Simulation summary

[PBEsol] Hf3V2C4N in R3m: volume per atom = 10.7 Å³/atom
[PBEsol] Hg₂RbCsSbP in P3̄m1, No. 164: volume per atom = 34.3 Å³/atom
[r2SCAN+D3(BJ)] C8H4N2Se2 in P21/c: volume per atom = 12.3 Å³/atom
[r2SCAN+D3(BJ)] ZrHfSe₂Te₂ in P3̄m1, No. 164, +1% (0001) biaxial strain: volume per atom = 28.5 Å³/atom